First-principles data

- Pd4In2SnSb (Pm): MACE-MPA-0 (machine-learned potential) (remark: doubtful: it relaxed to a cell whose proportions differ from the given one's by over 8%) lowest Γ-point phonon frequency excluding acoustic modes (imaginary reported as negative) 60.65 cm-1
- SnGe2SiO8 (Cmmm): rigid-ion Morse (force field) lowest Γ-point phonon frequency excluding acoustic modes (imaginary reported as negative) 120.2 cm-1
- Ta2Mo5 (I4/mmm): EAM (force field) lowest Γ-point phonon frequency excluding acoustic modes (imaginary reported as negative) 74.09 cm-1
- SrAlGeH (P3m1): rev-vdW-DF2 lowest Γ-point phonon frequency excluding acoustic modes (imaginary reported as negative) 121.8 cm-1
- C6H5ClN2 (P-1), at 6 GPa: PET-OMat-S+D3(BJ) (machine-learned potential) lowest Γ-point phonon frequency excluding acoustic modes (imaginary reported as negative) 76.95 cm-1
- Zn2InP2 (I4/mmm): LDA lowest Γ-point phonon frequency excluding acoustic modes (imaginary reported as negative) -32.36 cm-1
- cadmium cyanamide (CdCN2) (I-42d), in the unit cell of ZnCN2: GGA-PBEsol lowest Γ-point phonon frequency excluding acoustic modes (imaginary reported as negative) -81.69 cm-1, relative permittivity ε_r (electronic contribution, averaged over directions) 4.300, polarization-averaged long-wavelength refractive index 2.074, double refraction (n_e − n_o) 0.378
- BaAl2SnO6 (P4/mmm): SevenNet-0 (machine-learned potential) lowest Γ-point phonon frequency excluding acoustic modes (imaginary reported as negative) -80.46 cm-1
- Fe3CoMn2 (C2/m): SevenNet-0 (machine-learned potential) lowest Γ-point phonon frequency excluding acoustic modes (imaginary reported as negative) 92.27 cm-1
- Ru2CoNiAl4 (P4/mmm): MACE-MPA-0 (machine-learned potential) lowest Γ-point phonon frequency excluding acoustic modes (imaginary reported as negative) 133.7 cm-1
- Ir2CdGa (Fm-3m): LDA lowest Γ-point phonon frequency excluding acoustic modes (imaginary reported as negative) 125.2 cm-1
- Co8Pt3 (C2/m): EAM (force field) lowest Γ-point phonon frequency excluding acoustic modes (imaginary reported as negative) 60.72 cm-1